First-principles data

Task: estimate the DFT (r2SCAN) result for a (201) slab of Mg2Zn11 [Pm-3, no. 200].
Answer: surface energy γ 1.00 J m⁻²

Task: estimate the DFT (r2SCAN) result for Al4SnO7 [Pmn2_1, no. 31].
Answer: net spin moment 0.00 μ_B/atom

Q: What does HSE06+TS (on r2SCAN+D4's structures) give for monoclinic NbTe2 [C2/m] (scheme: MBD-FI, parts: layers)?
A: The interlayer binding energy at the HSE06+TS level is 37.82 meV/Å².

Q: What does DFT (r2SCAN) give for a (010) slab of strontium orthosilicate (Sr2SiO4) [Pnma, no. 62]?
A: The surface energy γ is 0.98 J m⁻².